First-principles data

Within DFT (PBEsol), randomly placed interstitial O atoms in Cu [Fm-3m] (2.9 per 100 lattice sites) is found to have an RMS atomic displacement from lattice sites of 0.09 Å, a largest principal strain against the perfect crystal at equal volume (in any cell, uncertain by up to 2 points) of 1.1 % and an average interstitial–Cu coordination number of 6.
Within DFT (PBEsol), diffusion of the interstitial C along the (211) twin boundary in θ-CuAl2 (remark: not checked against measurements) is found to have a segregation energy referenced to the identical defect in bulk CuAl<sub>2</sub> (negative values favor segregation) of -0.31 eV.
Within r2SCAN+rVV10, a free-standing rutile (P42/mnm) TiO<sub>2</sub>(110) slab with 4 cation layers (biaxial strain ε = +2%, bare surfaces) (remark: not checked against measurements) is found to have a γ<sub>surf</sub> (mean of both faces, relative to the equally strained crystal) of 0.8 J/m² and an absolute vacuum-level difference between the two surfaces of 0.00 eV.
Within harmonic transition-state theory on RPBE//rev-vdW-DF2, decomposition of adsorbed SiH(CH<sub>3</sub>)<sub>3</sub> to adsorbed SiH(CH<sub>3</sub>)<sub>2</sub> and adsorbed CH<sub>3</sub> on the Mo(110) surface (remark: it probably has a faster way to split) is found to have a log10 of the reverse rate coefficient in s⁻¹ per surface site at 300 °C, for unit coverages of the reacting species of -9.2 and a log10 of the reactive sticking probability at 300 °C of -18.5.
The point defect Nb<sub>Si</sub> in Si (charge state -1, 2 unpaired electrons) was studied in r2SCAN meta-GGA, where its diagonal element of the isotropic on-site force-constant matrix of Nb equals 13.7 eV/Å².
the homogeneous gas reaction VOCl<sub>3</sub> + BH<sub>3</sub> → VH(BH<sub>2</sub>O)Cl<sub>3</sub> (addition route) was studied in ωB97X-D3(BJ), where its S(TS) − ΣS(isolated starting reactants) at 298 K and 1 bar for step 2 of 2 on the singlet path equals -140.9 J/(mol K) and its ZPE contribution to ΔH‡ referenced to infinitely separated reactants (singlet channel, step 2 of 2) equals 8.0 kJ/mol.
Within ωB97M-V//ωB97X-D3(BJ), the gas-phase dissociation NEt⁺ (rearranged) → CH3CHN + H⁺ (parent molecule: ethylnitrene) (remark: not checked against measurements) is found to have an E<sub>diss</sub> at 0 K of 7.85 eV.
Within r2SCAN+rVV10, a top In atom (originally bonded to 5 O) carrying 3 Cl and 1 DME (the surface has 3 H on its O atoms; DME = 1,2-dimethoxyethane) on clean bixbyite In<sub>2</sub>O<sub>3</sub>(111) (1.78 nm² surface cell) (remark: a state may be metastable) is found to have a Bader partial charge on the indium atom of 1.85 e, a total ligand charge from Bader analysis of -1.80 e, an outward relaxation of the In atom of 2.64 Å, a minimum In-surface bond length of 2.14 Å and a number of surface bonds retained by the In atom of 1.
the 180° domain wall on (100) in tetragonal Pb0.833Ca0.167TiO3 (one random arrangement of 180 sites) was studied in LDA on r2SCAN+rVV10 geometries (remark: not checked against measurements), where its E<sub>DW</sub> equals 245 mJ/m².
An O atom (neighbours Ga at 1.96 Å (which has 5 O), In at 2.18 Å (6 O), Zn at 2.29 Å (5 O); H at 0.990 Å; 0.99 Å from the defect) at an O vacancy holding two H (charge +1; as one H on metal and a hydroxyl; the missing O was bonded to 2 Ga and 2 Zn; nearest metals Zn at 1.7 Å, Ga at 1.9 Å, Ga at 2.3 Å, Zn at 2.5 Å and Ga at 3.4 Å) in amorphous mixed oxide of indium, gallium and zinc in the atomic proportions 1:3:2 was studied in r2SCAN meta-GGA (remark: a learned potential made the glass; it may ionize in a larger cell; this form is never the stable one in HSE06), where its integrated s spin density within the atom's PAW sphere equals 0.007 electrons and its p-orbital spin population in the atom's PAW sphere equals 0.062 electrons.
Within r2SCAN-D4/SMD//B3LYP-D4, the aqueous cleavage of the Si-O bond of Si(OH)3-OAs(OH)2 (a cluster model of arsenic-doped oxide) by H3PO4 (3 further explicit waters, etchant at 1 mol/L, associative path) (remark: this method missed its lab check) is found to have a reactant-complex free energy at 25 °C, referenced to the free reactants of 2.3 kJ/mol, a Gibbs free energy of the first transition state (Si-O bond formation) relative to the separated reactants at 25 °C of 52.5 kJ/mol, a Gibbs free energy of the first intermediate (adduct) relative to the separated reactants at 25 °C of 42.1 kJ/mol, a ΔG(separated reactants → adduct Int2) at 25 °C of 50.3 kJ/mol, a ΔG(separated reactants → Si-O cleavage TS3) at 25 °C of 57.5 kJ/mol and a product-complex free energy at 25 °C, referenced to the free reactants of 1.7 kJ/mol.
The point defect Cu<sub>Ge</sub> in argutite (GeO<sub>2</sub>) (most stable geometry for each charge state) was studied in HSE06 hybrid DFT (remark: the supercell may bias an open shell's anisotropy; it may have changed its form; not checked against measurements), where its ΔE<sub>form</sub> (-2% biaxial strain, (001) plane, q = -2, E<sub>F</sub> at VBM) equals 316 meV.
Within harmonic transition-state theory on RPBE//rev-vdW-DF2, the reaction CH3CH* → CH2CH* + H* on Si-terminated C49-TiSi2(021) (axes a < c < b) is found to have a log10 of the forward rate constant in s⁻¹ at 200 °C of 5.6, a log10 of the forward rate constant in s⁻¹ at 300 °C of 6.8, a log10 of the forward rate constant in s⁻¹ at 400 °C of 7.6 and a log10 of the reverse rate coefficient in s⁻¹ per surface site at 300 °C, for unit coverages of the reacting species of 6.3.
SiH(ads) on Si-precovered Rh(211) with an Si areal density of 20.6 × 10^14 cm⁻² (surface cell area 1.07 nm²) was studied in r2SCAN+rVV10//rev-vdW-DF2 (remark: the same calculation in rev-vdW-DF2 missed its lab check on clean surfaces; the surface itself rearranges; the layer rearranges into a lower form than its reference; the layer has a lower arrangement that the search missed; the slab's lower magnetic state isn't used), where its formation energy relative to SiH<sub>4</sub>(g) and H<sub>2</sub>(g) equals -0.45 eV and its change in adsorption energy relative to the clean surface (positive = weaker binding) equals 2.48 eV.
O diffusion along the coincidence interface of Cu(111) with Ta-terminated WC-type TaN(0001) (4:3 supercell match, relative rotation 30°, with the strain (-0.6% and -0.6%) applied to TaN) was studied in DFT (PBEsol) (remark: the same calculation in r2SCAN missed its lab check; an idealized interface), where its O_i migration barrier, [-101] direction equals 1.53 eV and its O_i migration barrier, [1-21] direction equals 1.53 eV.
the 3C polytype of SiC (F-43m) with gallium substituting for 3.7% of the carbon at a dopant density of 1.8×10²¹ cm⁻³ (neutral dopants in a periodic supercell, undoped r2SCAN lattice parameters, without SOC) was studied in LAK on r2SCAN geometries (remark: not checked against measurements), where its supercell magnetic moment per dopant atom equals 0.96 μB, its local spin moment m_Ga equals 0.26 μB and its magnetic moment on the atoms neighboring Ga equals 0.17 μB.